First-principles data

DFT (r2SCAN) run on ScGaMoO6 [P42nm] finished: energy of formation = -2.53 eV/atom
DFT (r2SCAN) run on Ti3Rh2Au [P4/mmm] finished: energy of formation = -0.67 eV/atom
DFT (r2SCAN) run on Li4Ra3P4 [#71] finished: energy of formation = -0.94 eV/atom
DFT (r2SCAN) run on Ag2Nb4O11 [#9] finished: energy of formation = -2.42 eV/atom
DFT (r2SCAN) run on SrGe2O5 [#15] finished: energy of formation = -2.25 eV/atom
DFT (r2SCAN) run on In15GaSn4 [#123] finished: energy of formation = 0.06 eV/atom
DFT (r2SCAN) run on ZrTiGa2 [Pmmm] finished: energy of formation = -0.54 eV/atom
r2SCAN+rVV10 run on KBiSnCl6 [#102] finished: energy of formation = -1.43 eV/atom
r2SCAN+U+rVV10 run on CsKCoBr4 [#11] finished: energy of formation = -1.48 eV/atom
r2SCAN+rVV10 run on CaLa2YTe4 [P2/m] finished: energy of formation = -1.77 eV/atom
r2SCAN+rVV10 run on Y8BiAs3Te4 [R-3m] finished: energy of formation = -1.66 eV/atom
r2SCAN+U run on K4NaNp3O8 [#166] finished: energy of formation = -2.64 eV/atom